Computed values

Compound  Symmetry  Functional  Result
CuNiSe2  P-1  DFT-r2SCAN  incompressibility K 58.2 GPa
ZrVFe  Imma, orthorhombic  DFT-r2SCAN  bulk modulus 121 GPa